Q: What does PBEsol ΔSCF on r2SCAN+rVV10 geometries give for a Si atom (in a molecule with no bond to the surface; bonded to N and 3 C) of intact adsorbed SiMe3(NEt2) on amorphous SiO2 surface at a coverage of 4.1 OH per nm² (coverage 0.69 per nm²) (remark: not checked against measurements; one small patch, and a learned potential made the glass; the surface is metastable, as it has a lower form; at best metastable, as a reacted form is lower)?
A: The core-level Si 2p3/2 binding-energy shift (relative to Si bonded to N and 3 C in gaseous SiMe3(NEt2)) is 0.26 eV.

Q: What does HSE06 give for interstitial oxygen in amorphous InGaZnO4 quenched at 3 K/ps (at a site where it rests at charge 0 as a peroxide ion, with O bonded to Ga at 2.06 Å, In at 2.37 Å, In at 2.44 Å, and O bonded to Ga at 1.86 Å, In at 2.44 Å, Fermi level at the conduction band minimum, against ½O2) (remark: a learned potential made the glass; not checked against measurements, and a related check on crystals missed; one site in one model; includes a lasting rearrangement of the glass)?
A: The formation energy in charge state 0 is 0.80 eV.

Task: estimate the r2SCAN ΔSCF on r2SCAN+rVV10 geometries result for an S atom (bonded to 2 H, and to Hf of the surface) of intact adsorbed H2S on amorphous HfO2 with 6.7 OH per nm² (coverage 0.84 per nm²) (remark: its lab check passed, but had no case like this; one small patch, and a learned potential made the glass).
Answer: S 2p3/2 BE (vs. E_vac of the adsorbate-free surface, one-point calibration to experiment) 168.80 eV